At the PBEsol level, a freestanding sheet of CoCl$_{2}$ (two layers, parallel, Cl over Co) shows a net magnetic moment μ of 1.00 μ_B/atom.
At the PBE+D3(BJ) level, a freestanding sheet of NiClBr (two layers, turned 180°, Cl over Br) shows a net magnetic moment μ of 0.67 μ_B/atom.
According to PBE+D3(BJ), MoVS2Te2 in P3m1 has a net magnetic moment μ of 0.12 μ_B/atom.
According to LDA, Ni$_{2}$Pt$_{4}$CoFe in Pmmm (1 + 1 superlattice) has a net magnetic moment μ of 0.81 μ_B/atom.